DFT results

GdTe3 (Cmcm) by Boltzmann equation in r²SCAN+rVV10 => fractional contribution of intermode tunnelling to κph at T = 300 K from the phonon Boltzmann equation in r2SCAN 3.99 %, average phonon broadening relative to mode frequency at 300 K from the BTE with the r2SCAN functional 1.18 %
Ag2Pd14Te9 (I4/m) by r2SCAN => mass density 9.71 g/cm^3, decomposition energy (negative if stable) 40 meV per atom, crystal binding energy relative to isolated atoms 3.67 eV per atom, total density of states (TDOS) at EF 0.37 per eV per atom [experimental value: density 9.993 g/cm³ (lukkulaisvaaraite, calculated from X-ray cell)]
Tc2Ge (I4/mmm) by r2SCAN => E_f -0.1 eV per atom
orthorhombic Sr₂LaO₃ (Immm) by r2SCAN => phonon-limited resistivity at 300 K along the most conductive direction (r2SCAN, with any spin-orbit correction) 29.62 μΩ cm
tetragonal MgHg₄Te₅ (I4̄) by r²SCAN+rVV10 => E_f -0.3 eV per atom
orthorhombic HfTi₂C (Cmmm), (100) surface plane by r2SCAN => surface energy γ 2.0 J m⁻²
Cu2CdSiS4 (Pmn21) by r2SCAN => mass density 4.30 g/cm^3, decomposition energy (negative if stable) -17 meV per atom, crystal binding energy relative to isolated atoms 3.81 eV per atom [experimental value: density 4.27 g/cm³ (orthorhombic, X-ray density)]
orthorhombic TaFeSi (Pnma) by r²SCAN+rVV10 => E_f -0.5 eV per atom
triclinic Sr₁₆Cu₈O₂₃ (P1̄) by r²SCAN+U => E_f -2.4 eV per atom
tetragonal Hf₂Ga (I4/mcm) by Ziman's formula (on r²SCAN's electron-phonon coupling, with PBEsol's spin-orbit correction) => phonon-limited TCR at 300 K (r2SCAN, including any SOC correction) 0.351 % per K
tetragonal Pd₅AgAs (P4/mmm) by r2SCAN => spectral bandwidth of optical hyperbolicity 0.00 eV, C* (CIE L*C*h) 2, lightness in CIE L*a*b* colour space 79, CIE a* 1, b* color value (+ yellow, − blue) 2, lowest plasma energy ħω_p over all polarisations 5.10 eV
monoclinic NaInW₂O₈ (P2/c) by r2SCAN => bulk modulus B 94 GPa
hexagonal SrCaP₂ (P6̄2m), temperature: 300, grain: 20, mass of: Sr, mass: 40.1 by Boltzmann equation in r²SCAN, with Sr's mass set to 40.1 => off-diagonal share of the phonon thermal conductivity at 300 K from r2SCAN Boltzmann transport with one atomic species assigned a different mass 4.00 %, relative weight of four-phonon processes in the scattering of heat-conducting phonons at 300 K after changing the mass of one atomic species (r2SCAN Boltzmann transport) 8.0 %, phonon MFP at 50% κL accumulation at 300 K from the r2SCAN BTE with the atomic mass of one element modified 26.7 nm, lattice thermal conductivity along the a axis at 300 K from the Boltzmann transport equation in r2SCAN with the atomic mass of one element changed 7.47 W/m-K, κL along b at 300 K (r2SCAN, phonon BTE, modified mass for one element) 7.47 W/m-K, r²SCAN Boltzmann transport lattice thermal conductivity κ_lat along c at 300 K with an artificial mass for one element 8.23 W/m-K
BaTiSe3 (P63/mmc), (21-31) surface by r²SCAN+rVV10 => surface energy γ 0.5 J m⁻²
tetragonal AgZn₂AlTe₄ (I4̄2m), (001) surface plane by r²SCAN+rVV10 => surface energy γ 0.5 J m⁻²
pyrochlore Lu₂Ti₂O₇ (Fd3̄m) by ensemble Monte Carlo (on r²SCAN's valleys corrected by HSE06) (remark: with imaginary phonons left out) => electron drift velocity at 300 kV/cm 0.48 10⁷ cm/s
trigonal Li₂CoO₂ (P3̄m1) by r²SCAN+U (remark: without scattering by spins) => a-axis lattice thermal conductivity κ_lat at 300 K (r2SCAN+U, phonon BTE) 11.43 W/m-K, b-axis κL at 300 K from the phonon BTE with r2SCAN+U 11.43 W/m-K, κph ∥ c (300 K, BTE, r2SCAN with Hubbard U) 10.02 W/m-K, lattice thermal conductivity along the most conductive direction at 300 K (BTE, r2SCAN+U) 11.43 W/m-K, r2SCAN+U BTE mean phonon thermal conductivity at 300 K neglecting phonon-isotope scattering 11.05 W/m-K
Ga3AlN4 (Pm) by r²SCAN with independent particles and G0W0's gap, at 589 nm => Δn at 589 nm (for hν < direct Eg) 0.028, refractive index at 589 nm (for photon energies below the direct gap) 2.17
SrAg8Al4 (I4/mmm) by r2SCAN => total magnetic moment per atom 0.0 Bohr magnetons per atom
tetragonal Cd₂OSe (I4̄2d) by r2SCAN => E_f -0.9 eV per atom
orthorhombic Zn₂GeSiN₄ (Pmn2₁) by HSE06 => total magnetic moment per atom 0.0 Bohr magnetons per atom
orthorhombic MnPd₃Ge₂ (Pnma) by r2SCAN => atomic volume 15 A^3/atom
triclinic Cu₂ZnGeTeS₃ (P1) by r2SCAN (remark: without LO-TO splitting) => top zone-centre optical mode 346 1/cm
tetragonal Bi₂O₂S (I4/mmm) by Meep, on r²SCAN+rVV10 with the gap of HSE06 => WGP ER (λ = 248 nm) 39.8 dB, transmission of the wire grid at 248 nm 41 %
orthorhombic YPb₂ (Cmcm) by Ziman's formula (on r²SCAN's electron-phonon coupling, with PBEsol's spin-orbit correction) => phonon-limited TCR at 300 K (r2SCAN, including any SOC correction) 0.338 % per K
Mg2ZnS3 (Cc) by r2SCAN => r2SCAN-BTE κl ∥ a at 300 K 13.55 W/m-K, lattice thermal cond. κ_latt ∥ b (T = 300 K, r2SCAN, Boltzmann eq.) 11.67 W/m-K, lattice contribution to the c-axis thermal conductivity at 300 K from Boltzmann transport theory at the r2SCAN level 13.73 W/m-K, r2SCAN BTE mean free path Λ50 at 50% thermal conductivity accumulation at 300 K 112.0 nm, average lattice thermal conductivity κL at 300 K without isotope scattering (Boltzmann transport equation, r2SCAN) 13.34 W/m-K, four-phonon (4ph) share of scattering among the phonons responsible for heat transport at 300 K from the Peierls–Boltzmann equation in r2SCAN 7.6 %
trigonal Mg₂Rh₃Al (P3̄m1) by r2SCAN => total magnetic moment per atom 0.0 Bohr magnetons per atom
tetragonal AuGaSn (P4/nmm) by r2SCAN => phonon-limited resistivity at 300 K along the most conductive direction (r2SCAN) 16.72 μΩ cm, r2SCAN electrical resistivity anisotropy ratio (max/min) 1.32, r2SCAN electron-phonon resistivity at 77 K in the Ziman approximation 4.03 μΩ cm, temperature coefficient of the phonon-limited resistivity at 300 K in r2SCAN 0.341 % per K, r2SCAN Drude scattering time τ at 300 K 6.3 fs, unscreened plasma frequency ωp from the r²SCAN functional 6.53 eV
TcAl (P4/nmm) by PBEsol => resistivity ρ at 300 K 23 μΩ cm
orthorhombic BiSc₃Te₂ (Immm) by the Boltzmann equation for a metal (r²SCAN, scaled by Ziman's formula, with PBEsol's spin-orbit correction) => r2SCAN Ziman electron-phonon resistivity at 77 K, SOC-corrected where applicable 7.75 μΩ cm
monoclinic AsN₉ (P2₁/c) by r2SCAN => theoretical band gap Eg 3.7 eV
wurtzite-stannite Cu₂ZnSiSe₄ by an optimally tuned hybrid (PBE-based, with a spin-orbit correction) => theoretical smallest vertical gap minus fundamental gap at the optimally tuned hybrid level 0.00 eV